{"formula": "pristine Mo(110)", "case": "full inhibitor layer of pinacolborane (bound by HBpin → BC6H12O2* + ½ H2), surface cell area 1.54 nm², 2.6 molecules nm⁻²", "xc": "RPBE//r2SCAN+rVV10", "remark": "r2SCAN+rVV10 missed its lab check on layers' densities and losses; this form may be reached only by further steps", "mean reaction energy per molecule [eV]": 0.21, "reaction energy of putting back the most weakly held molecule [eV]": 0.54}
{"formula": "rock-salt MgO", "case": "stress-free, space group Fm-3m, pseudocubic axes a ≤ b ≤ c", "xc": "PBEsol", "remark": "the same calculation in r2SCAN+rVV10 missed its lab check", "soft-mode frequency along a [cm-1]": 391, "soft-mode frequency along b [cm-1]": 391, "soft-mode frequency along c [cm-1]": 391, "soft-mode share of the ionic permittivity along a": 1, "soft-mode share of the ionic permittivity along b": 1, "soft-mode share of the ionic permittivity along c": 1}
{"formula": "a-InGaZnO4 cooled at a rate of 3 × 10¹² K/s", "case": "O atom (bonded to 1 In, 1 Ga and 1 Zn; 3.93 Å from the defect) at an O vacancy (charge 0; the missing O was bonded to 2 In and 1 Zn; nearest metals In at 1.8 Å, In at 1.9 Å, Zn at 2.0 Å, Ga at 3.0 Å and Zn at 3.4 Å)", "xc": "LAK on r2SCAN geometries", "remark": "such values missed their lab check; a learned potential made the glass", "quadrupole coupling C_Q of ¹⁷O [MHz]": 3.97}
{"formula": "gaseous Ru(Me-amd)(CO)⁻", "case": "triplet, anion of: carbonyl(N,N'-dimethylacetamidinato)ruthenium", "xc": "B2GP-PLYP-D3(BJ)//ωB97X-D3(BJ)", "remark": "the singlet is spin-contaminated, so the true gap may differ much", "electronic energy of the singlet relative to the triplet [eV]": 0.28}